Calculations on tetragonal Ir₈Ni (I4/mmm, #139) ((110) plane strained biaxially by +2%) with WC yield a DOS near EF (about ±0.2 eV) of 1.157 states/eV per atom.
With r²SCAN+D3(BJ), we obtain for monoclinic TaPt₂Se₃Te₃ (Cm, #8) (pressure: 4 GPa) a distance from tantalum to the furthest atom in its first coordination sphere of 2.811 angstrom and a dilatation ΔV/V of -8.822 %.
With MACE-MPA-0 (machine-learned potential), we obtain for cubic Cu₃PO₄ (P-43m, #215) a volume of 12 Å^3/atom.
Calculations on tetragonal CoPt₄ (I4/mmm, #139) ((001) plane strained biaxially by +1.6%) with EAM (force field) yield a volume of 14 Å^3/atom.
With GGA-PBEsol, we obtain for monoclinic Na₆Si₂O₇ (P2/c, #13) ((001) biaxial strain, ε∥ = +2%, ε⊥ = 0) an E_strain of 3.634 meV/atom and a mean in-plane stress (negative in compression) of 2.381 GPa.
Calculations on rhombohedral Sc₄CuZnGa₂ (R-3m, #166) with PET-OMat-S (machine-learned potential) yield a compression modulus of 81 GPa.
With TPSS, we obtain for W4Fe5Ge (P4/mmm) a computed band gap of 0.0 eV.
Calculations on TiVO4 (Pmc21) with PBEsol+U yield a maximum local spin moment of 1.072 μ_B.
Calculations on MgVO3 (R-3) (no spin) with r²SCAN-L yield a DOS near EF (about ±0.4 eV) of 0.811 states/eV per atom.
Calculations on trigonal Yb₂O₂S (P-3m1, #164) (pressure: 3 GPa) with r²SCAN (remark: 4f levels left out) yield a harmonic mean of the directional hole effective masses of 0.901 m_0.
With HSE, we obtain for tetragonal TiNbSi₂As₂ (P4mm, #99) a computed band gap of 0.0 eV.
With GGA-PBEsol, we obtain for orthorhombic IrPtCuAl₃ (Cmmm, #65) a volume of 14 Å^3/atom.
With PET-OMat-S (machine-learned potential), we obtain for Co6Pt2FeNi (Amm2) a lowest Γ-point phonon frequency excluding acoustic modes (imaginary reported as negative) of 52.70 cm^-1.
With HSEsol, we obtain for Hf3Sc3Ru4Ir2 (P4/mmm) a volume of 16 Å^3/atom.
With MACE-MPA-0 (machine-learned potential), we obtain for monoclinic Ag₂B₂S₂TeSe (C2, #5) (remark: doubtful: it relaxed to a cell whose proportions differ from the given one's by over 8%) a lowest Γ-point phonon frequency excluding acoustic modes (imaginary reported as negative) of 35.75 cm^-1.
With vdW-DF-cx, we obtain for trigonal MnAs₂Se₂ (P-3m1, #164) a formation energy of -0.1 eV atom⁻¹.